Computed values

compound & space group & system & functional & remark & result \\
\hline
monoclinic HfO2 & P21/c & Ba on Hf's site next to Nb on Hf's site, charge 0, spin 1/2, about C1 symmetry, nucleus: Nb with 7 O at 1.82 to 2.28 Å, part of the defect, 4.68 Å from the atom with the most spin & HSE06 & transition-metal guests' couplings missed their lab check; this charge is never the stable one & ⁹³Nb principal hyperfine coupling constant of smallest magnitude -0.07 MHz; ⁹³Nb principal hyperfine coupling constant of intermediate magnitude -0.62 MHz; principal component of A(⁹³Nb) with the largest absolute value -0.76 MHz; core-polarization contribution to the ⁹³Nb isotropic hyperfine coupling constant 0.01 MHz \\
the reaction Ta(CH3O)2(NH2)* → Ta(CH3O)2* + NH2* on N-terminated ε-TaN(10-11) & - & - & RPBE//rev-vdW-DF2 & - & activation energy from the adsorbed reactant 0.52 eV \\
alpha-quartz SiO2 & P3221 & C on Si's site next to interstitial Li, in its lowest form at each charge & HSE06 & not checked against measurements & formation enthalpy change ΔHf of the defect (q = +1, EF = E_VBM) at -1.5% hydrostatic volumetric strain -98 meV; formation enthalpy change ΔHf of the defect (q = +1, EF = E_VBM) at +1.5% hydrostatic volumetric strain 103 meV; ΔE_form (-2% biaxial strain, (001) plane, q = +1, EF at VBM) -216 meV; ΔE_form (+2% biaxial strain, (001) plane, q = +1, EF at VBM) 246 meV; E_form(ε = -1%) − E_form(ε = 0), uniaxial σ ∥ [100], q = +1, EF = EV, lowest-energy orientation -65 meV; E_form(ε = +1%) − E_form(ε = 0), uniaxial σ ∥ [100], q = +1, EF = EV, lowest-energy orientation 41 meV \\
4H-SiC & - & Sc at the Si position adjacent to F at the C position, 4H polytype, charge -1, spin 1/2, on the hexagonal site of Si and the quasi-cubic site of C, about Cs symmetry, nucleus: Si with 3 C at 1.87 to 1.94 Å, 2.84 Å from the atom with the most spin, mean of 2 alike & r2SCAN on HSE06 geometries & - & atomic spin population (Voronoi partitioning) 0.196 electrons \\
pristine AlN(10-10) & - & Co atom (bonded to 7 C, and to Al of the surface) of intact adsorbed CoCp(CO)2, coverage = 1.08/nm2 & HSE06 ΔSCF on r2SCAN+rVV10 geometries & its lab check passed, but had no case like this; its calibration, in a metal, may not carry over; less sure for a transition metal in a compound & Co 2p3/2 BE (vs. E_vac of the adsorbate-free surface, one-point calibration to experiment) 785.72 eV \\
bare GaAs(110) & - & C atom (bonded to 3 H and Pt; C-Pt 2.03 Å) of intact adsorbed Pt(MeCp)Me3, coverage 0.74 per nm² & r2SCAN+rVV10 & partly dissociated, with a bond stretched by over 18% & r(C-H) 1.09 Å; height above the topmost non-hydrogen atom of the adsorbate-free surface 2.9 Å \\
(0001) face of beta-Si3N4 bearing 6.0 fluorine atoms and 6.0 NH per square nanometer & - & ligand transfer F* + GeCl4 → Cl* + GeFCl3, which hands Cl to a top Si atom (originally bonded to 3 N and 1 F), in-plane supercell area: 1.50 nm2 & rev-vdW-DF2//r2SCAN+rVV10 & not checked against measurements & adsorption energy of the reactant in the initial state, negative when bound -0.33 eV; reaction energy from the separated reactants to the separated products 0.70 eV; reaction energy from the separated reactants to the adsorbed products, before desorption 0.33 eV; product desorption energy 0.38 eV \\
surface reaction Mo(C6H6)2* → Mo(cyclo[CCHCHCHCHCH])(C6H6)* + H* on Mo(321) with a preadsorbed C6H6 coverage of 1.2 per nm² & - & periodic surface cell of 1.67 square nanometres & r2SCAN+rVV10//rev-vdW-DF2 & the same calculation in rev-vdW-DF2 missed its lab check on clean surfaces' barriers; the clean surface was searched harder than the layer; DFT didn't follow the whole path & ΔΔE_TS (covered − clean, each vs. gas phase) 0.83 eV \\
near-interface Ga dangling bond (3 × N back bonds) with OH added, SiO2 on polar Al0.25Ga0.75N faces & - & site in Al0.25Ga0.75N, distance to interface 1 = 0.6 Å, Al0.25Ga0.75N(0001) metal face next to SiO2 & HSE06 & one site in one model; the site was built around H, so may be tight; a lower structure may be missing; the passivant also bonds to other atoms; not checked against measurements & passivation energy relative to molecular O2 and H2, EF at Al0.25Ga0.75N mid-gap, negative when exothermic -3.01 eV; passivation energy ΔE_pass with H2O as precursor and 1/2 H2 as by-product (negative = exothermic), EF at midgap of Al0.25Ga0.75N -0.39 eV \\
Si(100)-p(2×2) (clean, buckled dimers) & - & band of the antisymmetric Hf-Cl stretch of Cl bonded to Hf (mixed with the motion of the slab's own bonds; one mode per cell) at the reacting site after the step HfCl3* → HfCl2* + Cl* (earlier: HfCl4 dissociates at its bond to Cl), slab model with a cell area of 1.2 nm² & rev-vdW-DF2 & the product may have lower forms & average length of the bonds undergoing the stretching vibration 2.304 Å \\
amorphous GeSe2 & - & one HF molecule, at one cell's lowest site, centred 3.03 Å from the nearest atom of the undisturbed glass, closest contact H to Se 2.18 Å & r2SCAN+rVV10 & not checked against measurements; a learned potential made the glass & E_sol (vs. free gas, < 0 if bound) -0.55 eV; solution-energy zero-point correction ΔE_ZPE 0.05 eV \\
CuAu-ordered GaAlAs2 & P-4m2, tetragonal & Br at the As position, ordered alloy & HSE06 & - & (2+/0) defect level above the top of the valence band 1.46 eV; (2+/0) defect level below the bottom of the conduction band 0.39 eV \\